DFT results

## tetragonal Sr$_2$As in I4/mmm, No. 139
PET-OMat-S (machine-learned potential) results
average volume per atom: 33.6 Å³/atom

## trigonal MgCd$_2$O$_3$ in P3m1, No. 156
PET-OMAD-S (machine-learned potential) results
average volume per atom: 14.7 Å³/atom